First-principles data

Calculations on Mn on Sr's site in Sr2O(CN2) (R-3m) (in the growth that favours it most) with r2SCAN with HSE06 band edges yield a defect formation energy of the +2 charge state for EF at the valence band edge of -1.07 eV, a defect formation energy of the +1 charge state for EF at the valence band edge of -0.23 eV and a defect formation energy of the 0 charge state for EF at the valence band edge of 1.45 eV. Calculations on Cl_O in indium niobium oxide (InNbO₄) (P2/c) (at (0.24, 0.12, 0.6), Wyckoff 4g, synthesis conditions most conducive to this defect) with r2SCAN with HSE06 band edges yield a defect formation energy of the +1 charge state for EF at the valence band edge of -1.64 eV. Calculations on C_O in Ta₆O₁₃(TeO₃)₂ (P6₃/m) (12i site at (0.06, 0.63, 0.56), under the growth conditions most favorable for the defect) with r2SCAN+rVV10 with HSE06 band edges (remark: further charges may be stable) yield a defect formation energy of the +4 charge state for EF at the valence band edge of -3.83 eV and a defect formation energy of the +3 charge state for EF at the valence band edge of -0.88 eV. Calculations on Bᵢ in Cd₂B₂O₅ (P1̄) (in the growth environment that most promotes this defect) with r2SCAN with HSE06 band edges (remark: further charges may be stable) yield a defect formation energy of the +3 charge state for EF at the valence band edge of -4.64 eV and a defect formation energy of the +1 charge state for EF at the valence band edge of 1.63 eV. With r2SCAN with HSE06 band edges, we obtain for Nb_Hf in cesium hafnium fluoride (Cs₂HfF₆) (P3̄m1) (in the growth environment that most promotes this defect) a defect formation energy of the +1 charge state for EF at the valence band edge of -5.84 eV, a defect formation energy of the 0 charge state for EF at the valence band edge of -0.03 eV, a defect formation energy of the -1 charge state for EF at the valence band edge of 7.75 eV, a defect formation energy of the -2 charge state for EF at the valence band edge of 16.96 eV and a defect formation energy of the -3 charge state for EF at the valence band edge of 27.28 eV. Calculations on Cl_O in SrZr₆O₂F₂₂ (P6₃mc) (2b site (1/3, 2/3, 0.35), under the growth conditions most favorable for the defect) with r2SCAN with HSE06 band edges (remark: The perfect crystal gains by a distortion that a defect or a carrier set off in another calculation, so it is probably unstable at 0 K, and these numbers are for the undistorted form) yield a defect formation energy of the 0 charge state for EF at the valence band edge of 0.90 eV. With r2SCAN with HSE06 band edges, we obtain for Nb on Zr's site in Ba3Zr2O7 (I4/mmm) (in the growth that favours it most) (remark: further charges may be stable) a defect formation energy of the +1 charge state for EF at the valence band edge of -3.82 eV and a defect formation energy of the -1 charge state for EF at the valence band edge of 4.80 eV. Calculations on Ca vacancy in CaTi2O5 (Pbam) (in the growth that favours it most) with r2SCAN with HSE06 band edges (remark: further charges may be stable) yield a defect formation energy of the +4 charge state for EF at the valence band edge of -0.59 eV and a defect formation energy of the +2 charge state for EF at the valence band edge of 1.03 eV. With r2SCAN with HSE06 band edges, we obtain for Geᵢ in Li₂GeO₃ (Cmc2₁) (in the growth environment that most promotes this defect) (remark: further charges may be stable) a defect formation energy of the +4 charge state for EF at the valence band edge of -6.53 eV, a defect formation energy of the +3 charge state for EF at the valence band edge of -4.63 eV, a defect formation energy of the +2 charge state for EF at the valence band edge of -3.14 eV and a defect formation energy of the 0 charge state for EF at the valence band edge of 4.99 eV. With r2SCAN with HSE06 band edges, we obtain for Gd_Zr in hafnium zirconium oxide (HfZrO₄) (P4̄m2) (in the growth environment that most promotes this defect) (remark: further charges may be stable) a defect formation energy of the -1 charge state for EF at the valence band edge of 2.71 eV. With r2SCAN with HSE06 band edges, we obtain for La_Ga in lanthanum gallium oxide (La₃GaO₆) (Cmc2₁) (in the growth environment that most promotes this defect) a defect formation energy of the +1 charge state for EF at the valence band edge of 0.50 eV. Calculations on V_O in mercury cadmium oxide (HgCd₂O₃) (R3̄m) (3b site (0, 0, 0.5), in equilibrium with the compound's decomposition products) with r2SCAN with HSE06 band edges (remark: further charges may be stable) yield a defect formation energy of the +1 charge state for EF at the valence band edge of 0.14 eV. Calculations on Si_Mg in high-pressure clinoenstatite (MgSiO₃) (4e site, x = 0, y = 0.1, z = 0.25, in the growth limit that most favours the defect) with r2SCAN with HSE06 band edges (remark: further charges may be stable) yield a defect formation energy of the +1 charge state for EF at the valence band edge of -0.34 eV. Calculations on Al_Mg in β-Mg₂SiO₄ (at (0.25, 0.63, 0.25), Wyckoff 8g, synthesis conditions most conducive to this defect) with r2SCAN with HSE06 band edges (remark: further charges may be stable) yield a defect formation energy of the +1 charge state for EF at the valence band edge of -3.54 eV. With r2SCAN with HSE06 band edges, we obtain for Zr_La in ZrCuSiAs-type LaZnAsO (P4/nmm) (in the growth environment that most promotes this defect) (remark: further charges may be stable) a defect formation energy of the +1 charge state for EF at the valence band edge of -0.19 eV. Calculations on a vanadium-on-Mg substitution in norsethite BaMg(CO₃)₂ (R3̄c) (in the growth environment that most promotes this defect) with r2SCAN with HSE06 band edges yield a defect formation energy of the -3 charge state for EF at the valence band edge of 18.65 eV.